Simulation summary

r2SCAN+rVV10 predicts that the band of the Si-O stretch of O bonded to Hf and Si (mixed with the Hf-O stretch of O bonded to Hf and Si; one mode per cell) at the reacting site after the step O-Hf(C5H5)(NMe2)2* → O-HfH(C5H5)(NMe2)* + MeN=CH2 (earlier: HfCp(NMe2)3 binds at O-H and loses NMe2 as HNMe2) on α-cristobalite SiO2(101) with a single-silanol density of 4.9 nm⁻² (1.6 nm² cell) (remark: the product may have lower forms) has an average bond length for the stretching mode of 1.606 Å, a Cartesian harmonic force constant k coupling the two atoms along their bond of 26.3 eV/Å² and a fraction of the band's vibrational character from the assigned motion of 71 %.
r2SCAN+rVV10 gives the band of the antisymmetric B-H stretch of BH2 bonded to Si and Sn (one mode per cell) at the reacting site after the step BH3(g) → BH2* + H* (at the two atoms of one dimer (bare Si and bare Sn)) on bare silicon (001) surface with a 2×1 reconstruction (2.4 nm² cell) (remark: the product may have lower forms) an average bond length for the stretching mode of 1.200 Å and a Cartesian harmonic force constant k coupling the two atoms along their bond of 20.8 eV/Å².
PBEsol predicts that the band of the antisymmetric Hf-O stretch of OH bonded to two Hf (mixed with the bend of OH bonded to two Hf; symmetric Hf-O stretch of OH bonded to two Hf; 2 modes per cell) at the reacting site after the step O-H* + O-HfCl3* → (O)2HfCl2* + HCl (earlier: HfCl4 binds at O-H and loses Cl as HCl) on a-HfO2 terminated by OH at an areal density of 6.7 nm⁻² (1.2 nm² cell) (remark: one small patch, and a learned potential made the glass; the product may have lower forms) has an average bond length for the stretching mode of 2.117 Å.
r2SCAN+rVV10 gives the band of the Si-O stretch of OH bonded to Si (3 modes per cell) at the reacting site before the step O-H* + HfCl4 → O-HfCl3* + HCl on β-Si3N4(0001) surface terminated with 6.0 OH and 6.0 NH per nm² (1.5 nm² cell) an average bond length for the stretching mode of 1.632 Å, a Cartesian harmonic force constant k coupling the two atoms along their bond of 26.1 eV/Å² and a fraction of the band's vibrational character from the assigned motion of 73 %.
PBEsol predicts that the band of the symmetric N-C stretch of CH3 bonded to N (one mode per cell) at the reacting site before the step NMe2* → NMe* + CH3* (earlier: NMe2 is adsorbed alone) on bare Ru(0001) (1.0 nm² cell) has an average bond length for the stretching mode of 1.458 Å.